{"compound": "Ruddlesden-Popper Sr2TiO4", "space_group": "I4/mmm", "method": "r2SCAN+D3", "highest zone-center phonon frequency with LO-TO splitting [cm-1]": 740}
{"compound": "orthorhombic K2AgVS4", "space_group": "Fddd", "system": "on the r2SCAN+rVV10 structure", "method": "DD-r2SCANH with spin-orbit coupling", "theoretical band gap [eV]": 2.99}